We ran r²SCAN on N trapped at a vacancy of Ti in Ti5Si3 [P63/mcm] (the lowest of the inequivalent Ti sites, N next to 5 Ti) and found that its shortest N-Ti distance is 2.06 Å, its distance of N from the nearest ideal Ti site (an occupied one) is 2.08 Å and its distance of N from the nearest vacated Ti site is 2.4 Å.